{"compound": "BaMg2P2O8", "space_group": "R-3", "system": "at 600 kelvin", "method": "DFT (r2SCAN)", "median MFP of heat-carrying phonons [nm]": 3.6, "median v_g of heat-carrying phonons [km/s]": 3.1, "median heat-carrier lifetime [ps]": 0.99}
{"compound": "CsNdS2", "space_group": "P63/mmc", "system": "at 300 K", "method": "r2SCAN+rVV10", "median MFP of heat-carrying phonons [nm]": 23, "median v_g of heat-carrying phonons [km/s]": 2.0, "median heat-carrier lifetime [ps]": 14}
{"compound": "gamma-CuTi", "system": "at 300 kelvin", "method": "DFT (r2SCAN)", "median MFP of heat-carrying phonons [nm]": 16, "median v_g of heat-carrying phonons [km/s]": 2.7, "median heat-carrier lifetime [ps]": 5.7}
{"compound": "MnNaCs2F6", "space_group": "I4/mmm", "system": "at 300 kelvin", "method": "r2SCAN+U", "median MFP of heat-carrying phonons [nm]": 18, "median v_g of heat-carrying phonons [km/s]": 2.2, "median heat-carrier lifetime [ps]": 7.7}
{"compound": "NdZnAsO", "space_group": "P4/nmm", "system": "at 600 K", "method": "DFT (r2SCAN)", "median MFP of heat-carrying phonons [nm]": 7.6, "median v_g of heat-carrying phonons [km/s]": 2.3, "median heat-carrier lifetime [ps]": 4.0}
{"compound": "TiAgTeO6", "space_group": "C2/c", "system": "at 600 kelvin", "method": "DFT (r2SCAN)", "median MFP of heat-carrying phonons [nm]": 16, "median v_g of heat-carrying phonons [km/s]": 2.5, "median heat-carrier lifetime [ps]": 6.4}
{"compound": "C8H10O8P2U", "space_group": "P21/c", "system": "at 300 K", "method": "r2SCAN+rVV10", "median MFP of heat-carrying phonons [nm]": 14, "median v_g of heat-carrying phonons [km/s]": 1.7, "median heat-carrier lifetime [ps]": 6.7}
{"compound": "BaSrS2", "space_group": "R-3m", "system": "at 300 K", "method": "r2SCAN+rVV10", "median MFP of heat-carrying phonons [nm]": 43, "median v_g of heat-carrying phonons [km/s]": 2.2, "median heat-carrier lifetime [ps]": 19}
{"compound": "Be2Si2AsP3", "space_group": "C2", "system": "at 300 K", "method": "DFT (r2SCAN)", "median MFP of heat-carrying phonons [nm]": 560, "median v_g of heat-carrying phonons [km/s]": 4.2, "median heat-carrier lifetime [ps]": 130}
{"compound": "epsilon-V4Ag2O11", "system": "at 300 kelvin", "method": "DFT (r2SCAN)", "median MFP of heat-carrying phonons [nm]": 2.1, "median v_g of heat-carrying phonons [km/s]": 2.3, "median heat-carrier lifetime [ps]": 0.90}
{"compound": "ordered Ga0.5Al0.5BO3", "space_group": "R-3", "system": "at 300 kelvin", "method": "DFT (r2SCAN)", "median MFP of heat-carrying phonons [nm]": 55, "median v_g of heat-carrying phonons [km/s]": 5.0, "median heat-carrier lifetime [ps]": 9.7}
{"compound": "BaCuScTe2Se", "space_group": "Cmcm", "system": "at 300 K", "method": "r2SCAN+rVV10", "median MFP of heat-carrying phonons [nm]": 26, "median v_g of heat-carrying phonons [km/s]": 2.0, "median heat-carrier lifetime [ps]": 14}